Simulation summary

When the adsorbed product of the step O-AlCl2* + H2O → O-AlCl(OH)* + HCl (earlier: AlCl3 monomer binds at O-H and loses Cl as HCl) on hydroxylated hexagonal La2O3(0001), with 10.0 OH per nm² (coverage 0.83 per nm²) is calculated with r²SCAN on r²SCAN+rVV10 geometries (remark: one of several forms of this termination; the surface is metastable, as it has a lower form; the product may have lower forms), the adsorption-induced vacuum level shift ΔE<sub>vac</sub> (relative to the surface without adsorbate) is 0.68 eV.
When brittle cleavage on a (100) plane containing an interstitial boron layer in molybdenum (Im-3m, No. 229) (boron sheet concentration 2.52/nm², equivalent to 1 in every 4 primitive planar cells, neutral supercell, to be split at an interlayer distance of 1.58 Å, B in the still intact crystal) is calculated with DFT (r2SCAN) (remark: r2SCAN probably overstates the clean faces' magnetism), the partial charge on boron from Bader analysis is -1.06 e, the minimum B-Mo distance is 1.998 angstrom and the out-of-plane expansion at the sheet is 0.26 angstrom.
We ran DFT-PBEsol on an isolated Ge adatom on fully H-terminated diamond(111), one H per top C atom (remark: not checked against measurements) and found that its adatom adsorption energy, E<sub>ads</sub> = E(slab+atom) − E(slab) − E(atom) is -0.474 eV.
We ran LAK on r²SCAN geometries on an O atom (bonded to 4 Zn; 3.13 Å from the defect) at interstitial H (charge -1; as a hydroxyl; nearest metals Zn at 2.3 Å, Zn at 2.4 Å, Zn at 2.5 Å, Ga at 2.5 Å and Zn at 2.7 Å) in amorphous Ga-Zn oxide (Ga:Zn = 1:5) (remark: such values missed their lab check; a learned potential made the glass; metals trap two of the electrons, and in HSE06 such forms are almost never as stable as charge +1; includes a lasting rearrangement of the glass) and found that its C_Q(¹⁷O) is -1.09 MHz.
We ran hybrid DFT (HSE06) on P on the O site (PO) in B4 zinc oxide (total magnetic moment 1 μB for q = +2 and 0 μB for q = +1) (remark: one charge is never the lowest (negative U)) and found that its E(2+/+) - E<sub>VBM</sub> is 1.13 eV and its E<sub>CBM</sub> - E(2+/+) is 1.41 eV.
When a slab of hexagonal wurtzite ZnO(0001) in contact on both sides with the Mo-terminated surface of short-circuited MoN(0001) electrodes (8 cation planes thick, NiAs-type MoN strained to fit the film, single domain) is calculated with PBEsol on r²SCAN+rVV10 geometries (remark: the same calculation in HSE06 missed its lab check; an interface reacted; a band edge is near the Fermi level in r2SCAN+rVV10, so carriers may spill into the film), the electron barrier height for polarization directed away from the interface is -0.90 eV, the n-type SBH (polarization into the interface) is -1.16 eV, the Schottky barrier for holes Φ<sub>Bp</sub> (P away from the contact) is 1.61 eV and the hole barrier Φ<sub>h</sub> at the interface with positive bound polarization charge is 1.86 eV.
We ran r²SCAN molecular dynamics on the recoil ejection of CuH from the surface of H/Cu(111) at a coverage of 9.1 atoms/nm² (outward-normal kick to the whole CuH group incl. shared ligands, 9 Cu-Cu, 1 Cu-H and 2 H-Cu bonds to the surface, Cu 0.93 Å below the highest atom, 0.66 nm² cell, 0 K) (remark: this method missed its lab check on differences between elements' cohesive energies; it passes close to another atom) and found that its threshold recoil energy (at which the Cu leaves as Cu) is 5.30 eV.
We ran RPBE-D3//r²SCAN+rVV10 on EtSH adsorbed on bare anatase TiO2(001) (coverage 0.78 per nm², reacted: split into C2H5S (on Ti) and H (on O), 1 S-H bond opened) (remark: not checked against measurements; the real surface's reconstruction is left out; the surface is metastable, as it has a lower form; other products may be lower) and found that its adsorption energy of the reacted state relative to the gas-phase molecule (negative if exothermic) is -1.58 eV.
We ran r²SCAN+rVV10 on the etch step *PH2 + *PH → *P + PH3(g) (PH3 forming from PH2 and a neighbouring PH; once the site has reacted with 3 HF) on bare (110) surface of GaP (1.25 nm² surface cell) (remark: the initial surface may have a lower form) and found that its zero-point vibrational energy correction to the barrier is -0.10 eV.
We ran harmonic transition-state theory on rev-vdW-DF2 on the reaction SiH3Cl* → SiH3* + Cl* on Si-terminated IrSi(011) (axes b < a < c) precovered with 4.4 PF3 per nm² (surface cell area 1.57 nm²) (remark: this method missed its lab check on clean surfaces' barriers; an adsorbed state may be short-lived; only an estimate, as no saddle converged) and found that its log10 of the backward rate constant in site⁻¹ s⁻¹ at 300 °C and unit coverages is 2.5.
We ran PBEsol on r²SCAN geometries on K diffusion via vacancies in hafnium diboride (P6/mmm, No. 191) (substitutional on the Hf site, paired with V_Hf) (remark: the same calculation in r2SCAN missed its lab check; may not be converged with the cell's size) and found that its activation energy of diffusion at a fixed vacancy concentration is 6.00 eV.
We ran hybrid DFT (HSE06) on S on the O site complexed with Zr on the Hf site (SO–ZrHf) in monoclinic hafnium oxide (P2<sub>1</sub>/c, No. 14) (energetically preferred configuration in each charge state) (remark: not checked against measurements) and found that its P<sub>min</sub> (q = 0), lowest principal value of the elastic dipole tensor P<sub>ij</sub> (P > 0 for expansion) is -2.6 eV, its intermediate eigenvalue of the elastic dipole tensor in charge state 0 (positive for lattice expansion) is 8.4 eV and its P<sub>1</sub> in the 0 charge state (elastic dipole principal values ordered P<sub>1</sub> ≥ P<sub>2</sub> ≥ P<sub>3</sub>, positive for dilatation of the crystal) is 23.8 eV.
When the Li interstitial (Li<sub>i</sub>) in ordered ZnSe<sub>0.25</sub>S<sub>0.75</sub> (P-43m, No. 215) (ordered structure, atoms exchanged with the bulk elements) is calculated with rev-vdW-DF2 with HSE06 band edges (remark: a lower state may be missing; not checked against measurements), the defect formation energy with E<sub>F</sub> halfway between the VBM and CBM is -0.79 eV and the favoured charge state with the Fermi energy at the middle of the band gap is 1 e.
When F on O's site next to a vacancy of Hf in HfSiO4 (I41/amd) (charge 0, spin 1/2, about C1 symmetry, nucleus: O with 1 Si at 1.69 Å and 1 Hf at 2.39 Å, with the most spin) is calculated with hybrid DFT (HSE06) (remark: this charge is never the stable one), the p-orbital spin population in the atom's PAW sphere is 0.703 electrons.
We ran ωB97M-V/SMD//B3LYP-D4 with no outer waters on the aqueous equilibrium [Mn(H2O)6]³⁺ + C6H5O7³⁻ ⇌ [Mn(C6H5O7)(H2O)3] + 3 H2O (ligand, in any protonation state: citrate) (remark: this method missed its lab check; the method's mean absolute error on like measurements is 9.3 log units) and found that its log10 of the complex formation constant at 25 °C is 44.3 and its ΔG°_rxn(25 °C) is -252.7 kJ/mol.
We ran HSE06-D3(BJ)//r²SCAN+rVV10 with a CCSD(T) cluster correction on the etch step (*GeH)(*Si)2Si(OH) + HBr(g) → (*GeH)(*Si)2SiBr + H2O(g) (HBr replacing OH) on Si<sub>0.5</sub>Ge<sub>0.5</sub>(100) surface with OH on the Si atom and H on the Ge atom of every dimer, on alternating sides of the dimer row (target Si bound before the step to O at 1.66 Å, Ge at 2.47 Å and two Si neighbours at 2.35 and 2.36 Å, 1.66 Å bond severed, in-plane cell area 1.22 nm²) (remark: r2SCAN+rVV10 missed its lab check on barriers; one random arrangement of the alloy) and found that its activation energy from the adsorbed state is 0.75 eV, its relative TS energy (separated reactants = 0) is 0.36 eV and its E<sub>a</sub>,rev (from adsorbed products) is 1.06 eV.
When an O atom (of a hydroxyl; neighbours Ga at 1.98 Å (which has 5 O), In at 2.32 Å (5 O), In at 2.34 Å (5 O); H at 0.986 Å; 0.99 Å from the defect) at interstitial H (charge +1; as a hydroxyl; nearest metals Ga at 2.4 Å, In at 2.7 Å, In at 2.8 Å, Ga at 2.9 Å and Zn at 3.0 Å) in amorphous In-Ga-Zn-O (In:Ga:Zn = 2:1:1) is calculated with r²SCAN with a full core hole (remark: such values missed their lab check; a learned potential made the glass), the O K-edge absorption onset shift relative to the same atom without the defect is 1.69 eV and the O K-edge XANES centroid shift (same atom, with defect minus without) is 0.78 eV.
When a single Sn adatom on bare α-Al2O3(0001) is calculated with rev-vdW-DF2 (remark: the same calculation in r2SCAN+rVV10 missed its lab check on metal adatoms), the adatom adsorption energy, E<sub>ads</sub> = E(slab+atom) − E(slab) − E(atom) is -1.990 eV.
We ran ωB97M-V/SMD//B3LYP-D4 on the second reaction intermediate of aqueous-phase cleavage of SiF<sub>3</sub>-SiH(SiH<sub>3</sub>)<sub>2</sub>, a silicon cluster model, at the Si-Si bond by the HF<sub>2</sub>⁻ anion (3 further explicit waters, etchant at 1 mol/L, associative path; at this point: adduct) and found that its Wiberg index of the scissile Si–Si bond to the leaving group is 0.76, its net atomic charge of the silicon centre from intrinsic atomic orbitals is 1.74 e and its net atomic charge of the leaving Si from IAO population analysis is -0.12 e.
When an oxygen–yttrium divacancy (VO–VY) in cubic yttrium oxide (charge state -3, at the Y site with 6 O neighbors at 2.28 Å) is calculated with DFT (r2SCAN) (remark: the vacancy's electrons may be shared out unevenly), the mean QTAIM charge q(O) of 2 atoms 2.6 Å from the centre of the defect is -1.43 e, the net Bader charge of one yttrium atom located 2.8 Å from the center of the defect, for the lower-valued of 2 kinds of site there is 1.62 e, the Bader charge on a single Y atom at 2.8 Å from the defect centre, the higher of 2 distinct values there is 2.04 e, the Bader charge of one Y atom 3.1 Å from the defect center is 1.71 e, the mean QTAIM charge q(O) of 2 atoms 3.1 Å from the centre of the defect is -1.43 e and the Bader charge of one O atom 3.5 Å from the defect center is -1.49 e.
We ran DFT (r2SCAN) on an O atom (bonded to 4 In; 3.13 Å from the defect) at an O vacancy holding two H (charge +2; as one H on metal and a hydroxyl; the missing O was bonded to 4 In; nearest metals In at 1.9 Å, In at 2.4 Å, In at 2.5 Å, In at 2.9 Å and Zn at 3.5 Å) in a-In-Zn-O (cation ratio In:Zn = 2:1) (remark: such values missed their lab check; a learned potential made the glass; the sign means little, as η is near 1) and found that its C_Q(¹⁷O) is 2.47 MHz and its quadrupole asymmetry parameter η is 0.91.
When the recoil ejection of GeF from the surface of initially clean asymmetric-dimer Ge(100)-p(2×2) with F added to a coverage of 9.4 × 10¹⁴ atoms/cm² (5.927 eV recoil along the outward surface normal applied to GeF as a unit, 2 Ge-Ge and 2 Ge-F surface bonds, Ge 1.73 Å beneath the topmost atom, 1.28 nm² supercell, T = 0 K, single MD trajectory) is calculated with r²SCAN molecular dynamics, the maximum atomic displacement in the slab as the GeF clears the surface is 0.91 angstrom.
When the aqueous oxidation of the Ge-Si bond of GeH3-SiH3 (a cluster model of SiGe) by ClO⁻ (3 further explicit waters, etchant at 1 mol/L, one-step oxidation) is calculated with r²SCAN-D4/SMD//B3LYP-D4 (remark: this method missed its lab check; the change with temperature is unreliable; only the oxidant's O transfer was searched, and its Cl transfer may be much faster; ωB97M-V's barriers for Ge and SiGe are far above those from measured etch rates), the per-bond log10 TST rate (rate in s⁻¹) for 1 M etchant at T = 80 °C is 6.7.
We ran DFT (r2SCAN) on He at a vacancy trap on the O sublattice of iridium oxide (P4<sub>2</sub>/mnm, No. 136) (V_O-trapped He, 5 O/2 Ir coordination, V_O formation counted, referenced to He(g) and pure O) (remark: not checked against measurements) and found that its heat of solution without zero-point correction is 5.49 eV and its solution energy E<sub>sol</sub> including zero-point energy is 5.59 eV.
When a wurtzite GaN (0001) slab model (space group P63mc, 7 cation layers, no substrate) (2×2 supercell, 3 × (OH⁻ on the +P face, H⁺ on the −P face), 1 Y_Ga per 35 Å² cell in the outermost −P cation layer) is calculated with r²SCAN+rVV10 (remark: this method missed its lab check), the segregation energy relative to the middle of the film (negative = favorable) is -0.045 eV per Y.
We ran rev-vdW-DF2 on the band of the Si-Cl stretch of Cl bonded to Si (one mode per cell) at the reacting site before the step Cl* + H* → HCl(g) (at neighbouring atoms of two dimers in one row (Si-Cl and Si-H)) on otherwise clean Si0.25Ge0.75(001)-2×1 (cell area 2.5 nm²) and found that its ν̃_harm is 470 cm^-1.
We ran TASK on r²SCAN geometries on heavily beryllium-doped GaAlAs<sub>2</sub> (P-4m2) with 12.5% gallium-site substitution (1.4×10²¹ cm⁻³) (ordered alloy, neutral dopants in a periodic supercell, undoped r2SCAN lattice parameters, without SOC) (remark: the same calculation in HSE06 missed its lab check) and found that its optical effective mass of the valence-band holes is 0.511 m_e and its ω<sub>p</sub> (unscreened) is 1.92 eV.
We ran transition-state theory on RPBE with r²SCAN+rVV10's prefactor on a single Sb adatom at an A step (with a square microfacet) of Al(111) (remark: the same calculation in r2SCAN+rVV10 missed its lab check on barriers) and found that its interlayer mass-transport rate per path, hopping mechanism, downward, at 25 °C is 82000 s⁻¹, its interlayer mass-transport rate per path, hopping mechanism, downward, at 100 °C is 2.5e+06 s⁻¹, its interlayer mass-transport rate per path, hopping mechanism, downward, at 250 °C is 1.2e+08 s⁻¹ and its interlayer mass-transport rate per path, hopping mechanism, downward, at 400 °C is 1.1e+09 s⁻¹.
We ran r²SCAN+rVV10 on Sr- and Ta-codoped o-Hf<sub>0.5</sub>Zr<sub>0.5</sub>O<sub>2</sub> (Pca2₁), Sr at 6.25% and Ta at 12.5% of the cation sublattice (unstressed, a single quasi-random Hf<sub>13</sub>Zr<sub>13</sub>Ta<sub>4</sub>Sr<sub>2</sub>O<sub>64</sub> supercell, uniform P reversal in which polar and spacer layers trade places) (remark: this method missed its lab check; another path to the same state is lower; real films switch at far lower fields) and found that its intrinsic switching field from the maximum slope of the energy path, forward is 10.1 MV/cm and its homogeneous-switching coercive field from the path's steepest slope, backward is 9.0 MV/cm.
When the band of the torsion of OH bonded to Ga (one mode per cell) at the reacting site before the step O-H* + AlMe3 → O-AlMe2* + CH4 on amorphous InGaZnO<sub>4</sub> with a surface OH density of 6.9 nm⁻² (cell area 1.2 nm²) is calculated with DFT-PBEsol (remark: not checked against measurements; one small patch, and a learned potential made the glass), the absolute IR intensity A per cell (E-field perpendicular to the surface) is 0.2 km/mol.
We ran ωB97M-V/SMD//B3LYP-D4 on the aqueous cleavage of the Si-P bond of SiH2(OH)-PH2 (a cluster model of phosphorus-doped silicon) by HF2⁻ with NH4⁺ (3 further explicit waters, etchant at 1 mol/L, its parts already together, associative path) (remark: this method missed its lab check) and found that its ΔG‡(25 °C, largest rise from reactants or any earlier minimum) is 58.6 kJ/mol and its common logarithm of the transition-state theory (TST) rate per bond per second with 1 molar pre-associated etchant at 25 °C is 2.5.
We ran rev-vdW-DF2 on a parallel bilayer of CdI<sub>2</sub>-type ZnBr<sub>2</sub> on ZrSe<sub>2</sub> in AbC AbC stacking (bottom-up stacking notation, uppercase anions, strained into a commensurate 1×1 cell) (remark: not checked against measurements) and found that its VB edge position relative to E<sub>vac</sub> on the upper side is -5.621 eV and its CBM energy referenced to the top-surface vacuum level is -5.245 eV.